Simulation summary

ScHfAl (No. 107) was studied in r²SCAN, where its quadrupole coupling size (Hf) equals 716 MHz, its highest NQR line (Hf) equals 154 MHz, its field gradient Vzz (Al) equals -1.81 ×10²¹ V/m², its field gradient's asymmetry (Al) equals 0.00, its quadrupole coupling size (Al) equals 6.42 MHz and its highest NQR line (Al) equals 1.93 MHz.

ZrAu$_{3}$ (No. 59) was studied in r²SCAN, where its unscreened plasma energy of free electrons equals 4.41 eV, its least unscreened plasma energy over polarisations equals 3.63 eV, its lowest plasmon equals 11.94 eV, its sunlight absorbed by an opaque piece equals 45 %, its daylight through a 10 nm film equals 27 % and its width of hyperbolic range equals 0.00 eV.

C$_{15}$H$_{11}$BrO$_{2}$S (No. 2) was studied in r2SCAN+rVV10, where its bulk over shear modulus equals 2.95, its longitudinal sound speed equals 3.20 km/s, its transverse sound speed equals 1.55 km/s, its mean sound speed equals 1.74 km/s, its Debye temperature equals 237 K and its minimum lattice thermal conductivity equals 0.73 W/(m K).

Sc$_{2}$Nb (No. 12) was studied in r²SCAN, where its bulk modulus equals 81 GPa.

Within r²SCAN, MgAg$_{4}$Zn$_{2}$ (No. 139) is found to have an interband ε2 (0.5 eV) of 56, an interband ε2 (0.75 eV) of 48, an interband ε2 (1 eV) of 30, an interband ε2 (1.25 eV) of 26, an interband ε2 (1.5 eV) of 27 and an interband ε2 (2 eV) of 15.

The 193Ir Mössbauer spectrum of Rh$_{5}$Ir$_{6}$Zn (No. 71) was studied in r²SCAN, where its mean isomer shift against Ir metal equals 0.34 mm/s.

Rh$_{2}$Ir$_{3}$S$_{8}$ (No. 12) was studied in r²SCAN, where its nearest neighbours (Rh–S) equals 2.28 Å and its nearest neighbours (Ir–S) equals 2.33 Å.

TiPd$_{5}$ (No. 65) was studied in r²SCAN, where its field gradient Vzz (Ti) equals 0.72 ×10²¹ V/m², its field gradient's asymmetry (Ti) equals 0.98, its quadrupole coupling size (Ti) equals 4.28 MHz and its highest NQR line (Ti) equals 0.822 MHz.

C$_{10}$H$_{18}$N$_{4}$O$_{6}$ (No. 2) was studied in r2SCAN+rVV10, where its distance to the next valence band equals 0.16 eV.

Co$_{2}$Ni$_{3}$Cu (No. 164) was studied in r²SCAN, where its electrons per atom (filled shells, Co 3d) equals 7.7, its band centre from the Fermi level (filled shells, Co 3d) equals -2.96 eV, its electrons per atom (filled shells, Ni 3d) equals 8.8, its band centre from the Fermi level (filled shells, Ni 3d) equals -2.18 eV, its electrons per atom (filled shells, Cu 3d) equals 9.7 and its band centre from the Fermi level (filled shells, Cu 3d) equals -3.28 eV.

Within r²SCAN, YCoSb (No. 62) is found to have a nearest neighbours (Co–Sb) of 2.59 Å and a nearest neighbours (Y–Co) of 2.93 Å.

ordered Hg$_{0.75}$Cd$_{0.25}$F$_{2}$ (No. 221) was studied in r²SCAN, where its volume equals 13.9 Å³ per atom.

Ba2ZnGe2 (C2/m) was studied in r²SCAN, where its volume equals 28.4 Å³ per atom.

Within r²SCAN, AlCr$_{3}$VS$_{8}$ (No. 160) is found to have an energy of formation of -1.09 eV per atom.

SrCaRh4 (F-43m) was studied in r²SCAN, where its mean Bader basin volume (Sr) equals 16.3 Å³, its mean Bader basin volume (Ca) equals 12.8 Å³ and its mean Bader basin volume (Rh) equals 20.1 Å³.

Within r²SCAN, Mg3MnIr2 (Fd-3m) is found to have a net moment of 0.00 μB per atom.

Within r²SCAN, Sr$_{5}$Ga$_{9}$ (No. 166) is found to have a states at the Fermi level of 0.31 per eV per atom.

Within HSE06, Tl$_{4}$La$_{3}$PuS$_{8}$ (No. 166) is found to have a computed band gap of 2.52 eV.

ordered W$_{0.5}$Mo$_{0.5}$Ni$_{2}$ (No. 47) was studied in r²SCAN, where its mean interband ε2 from 800 to 2500 nm equals 39.

Within r2SCAN+rVV10, Y8Pt3PTe4 (R-3m) is found to have a wavelength (dip in reflectance) of 690 nm and a reflectance (dip in reflectance) of 18 %.

Within HSE06, Sr$_{3}$BiMnO$_{6}$ (No. 14) is found to have a computed least direct gap of 3.09 eV and a computed band gap with spin-orbit coupling of 2.87 eV.

DyNiZn (P-62m) was studied in r²SCAN, where its mean Bader basin volume (Dy) equals 16.6 Å³, its mean Bader basin volume (Ni) equals 18.3 Å³ and its mean Bader basin volume (Zn) equals 17.1 Å³.

C24H22ClNO3 (P1) was studied in r2SCAN+rVV10, where its mean Bader charge (C) equals 0.14 e, its mean Bader charge (H) equals 0.07 e, its mean Bader charge (O) equals -1.19 e, its mean Bader charge (N) equals -1.10 e and its mean Bader charge (Cl) equals -0.26 e.

Within r²SCAN, Co$_{3}$Ni (No. 12) is found to have a net moment of 1.55 μB per atom.